amorphous oxide of In and Zn in the atomic ratio 1:3, Zn atom (bonded to 4 O; 3.89 Å from the defect) at an O vacancy (charge 0; the missing O was bonded to 3 In and 1 Zn; nearest metals In at 1.8 Å, In at 2.0 Å, Zn at 2.5 Å, In at 2.7 Å and In at 3.5 Å) by HSE06 on r²SCAN geometries (remark: such values missed their lab check; a learned potential made the glass; it may ionize in a larger cell) -> zinc-67 quadrupolar coupling C_Q 27.2 MHz
the reaction Rh(cod)(Cp)* → Rh(cod)* + (Cp)* on Rh(211) precovered with 7.9 O per nm², 1.78 nm² cell, cod: 1,5-cyclooctadiene by r²SCAN+rVV10//rev-vdW-DF2 (remark: the same calculation in rev-vdW-DF2 missed its lab check on clean surfaces' barriers; the surface itself rearranges; the layer rearranges into a higher form than its reference, and a lower one may exist; an adsorbate's ring lies on the surface, and has nearly left its metal; the slab's lower magnetic state isn't used) -> forward barrier Ea,fwd, referenced to the adsorbed reactant 0.24 eV
surface reaction CH3OH* → CH3* + OH* on tetragonal MoSi2(110) (Mo/Si termination) by optB88-vdW//rev-vdW-DF2 (remark: not checked against measurements) -> energy of reaction with all species adsorbed separately -0.75 eV
aqueous-phase rupture of the Si–O linkage by the HF/H3O⁺ pair in aluminum silicate modeled as the cluster Si(OH)3-OAl(OH)2(H2O), 1 M pre-complexed etchant, +3 explicit H2O, associative route by ωB97M-V/SMD//B3LYP-D4 (remark: this method missed its lab check; includes the metal's uptake of water; the metal may hold too few waters; forms with a further bridge, which can be much lower, were left out) -> electronic energy ΔE of the prereaction complex referenced to the free reactants -155.2 kJ/mol, electronic energy of TS1 (Si–F bond formation) relative to the isolated reactants -113.8 kJ/mol, electronic energy of INT1 (adduct) relative to the isolated reactants -127.1 kJ/mol, electronic energy of the second saddle point (2 H transferred) relative to the separated-reactant asymptote -98.9 kJ/mol, relative electronic energy of the second intermediate (adduct, separated reactants set to zero) -150.7 kJ/mol
the third transition state in the aqueous cleavage of the Al-P bond of AlCl2(H2O)-PH2 (a cluster model of AlP) by HCl, 3 further explicit waters, etchant at 1 mol/L, its parts already together, a path on which the metal first binds the new group; at this point: Al-P breaks by ωB97M-V/SMD//B3LYP-D4 -> Al-P WBO (bond to leaving group) 0.20, IAO charge on the central Al atom 1.03 e, intrinsic atomic orbital (IAO) charge of the departing phosphorus 0.12 e
a single W adatom on Ta(110) with Pt in a quarter of its top layer by r²SCAN+rVV10 (remark: the added element's arrangement is assumed) -> energy change on swapping places with a surface atom -1.043 eV
rhodium aluminide (RhAl) in Pm-3m, phosphorus trapped by the aluminum vacancy, 8 Rh and 6 Al around the P atom, energy to form the vacancy counted, P2 gas as the P source, removed Al placed in a pure Al reservoir by r2SCAN (remark: not checked against measurements) -> dissolution energy neglecting zero-point vibrations 1.84 eV, ZPE-corrected solution energy 1.86 eV
cleavage of cyclo[CH(SiCl)CHCHCHCH]* to cyclo[CH(Si)CHCHCHCH]* + Cl* on HfSi(210), Si termination, with axis lengths b < c < a by optB88-vdW//rev-vdW-DF2 (remark: the same calculation in rev-vdW-DF2 missed its lab check) -> forward barrier Ea,fwd, referenced to the adsorbed reactant 0.18 eV
SiH2I2* dissociating to SiHI2* + H* on Co/Si-terminated CoSi(100) at 1.3 iPr-amd/nm², 1.56 nm² cell, iPr-amd: N,N'-diisopropylacetamidinate by RPBE//rev-vdW-DF2 -> forward barrier Ea,fwd, referenced to the adsorbed reactant 0.24 eV, transition-state energy referenced to the vapor-phase reactant 0.03 eV
amorphous Al2O3 surface with 7.2 OH groups per nm², band of the Hf-Cl stretch of Cl bonded to Hf (one mode per cell) at the reacting site after the step O-H* + HfCl4 → O-HfCl3* + HCl, 1.1 nm² supercell by PBEsol (remark: one small patch, and a learned potential made the glass; other bonds also changed, which the equation doesn't show; the product may have lower forms) -> average bond length for the stretching mode 2.355 Å
a-Al2O3/a-In3GaZn2O8 stack, Al atom (bonded to 4 O at 1.72 to 1.87 Å; 2.0 Å from the defect's centre; 0.8 Å into the amorphous Al2O3 from the interface) at an O vacancy (charge +2; 0.6 Å into the amorphous In3GaZn2O8 from the interface) in a stack by r²SCAN ΔSCF on HSE06 geometries (remark: atoms' shifts narrowly missed their lab check; one small model of the interface; includes a wider rearrangement of the stack; atoms move off their sites; the frozen core made Al's shifts 12% off in test molecules) -> Al 2p core-level shift (CLS) referenced to the same atom in the defect-free cell 1.37 eV
Si-terminated C49-TiSi2(021) with one Ti atom 1.3 Å below the surface replaced by As, setting a < c < b, As not retained on the lattice site by r²SCAN+rVV10 on rescaled rev-vdW-DF2 geometries (remark: the same calculation in rev-vdW-DF2 missed its lab check on pure metals; the real surface would probably be partly covered by its own adatoms; metastable, as the impurity lies lower away from the site) -> As-on-Ti defect formation energy E_f (chemical potentials: gas-phase AsH3 − 3/2 H2 for As, elemental solid for Ti) 1.97 eV